First-principles data

amorphous InGaZnO4 (a-InGaZnO4), O atom (bonded to 3 In and 1 Ga; 2.75 Å from the defect) at an O vacancy (charge +2; the missing O was bonded to 2 In and 1 Ga; nearest metals In at 2.3 Å, In at 2.5 Å, Ga at 3.0 Å, In at 3.2 Å and Ga at 3.4 Å); r2SCAN (remark: not checked against measurements; a learned potential made the glass; without the cell's charged background, about 0.2 eV higher per unit of positive charge; with the core hole its sign may differ); initial-state O 1s core-level shift (CLS) from the mean O binding energy in the defect-free film 1.38 eV; defect-induced initial-state shift in the O 1s binding energy of the same atom 0.70 eV